First-principles data

We ran HSE06 on Al2FeTi4O in P-3m1, #164 (remark: doubtful: it includes the strain energy of another functional's geometry) and found that its energy of formation is -0.70 eV/atom. When K2AgAuSe2 in C2/m is calculated with DSH, the calculated smallest direct gap is 3.823 eV.